{"formula": "gaseous Li(allyl)", "case": "name: (allyl)lithium", "xc": "ωB97X-D3(BJ)", "min. Li-C distance (centre to ligand) [Å]": 2.025, "center-to-ligand d_max(Li–C) [Å]": 2.067}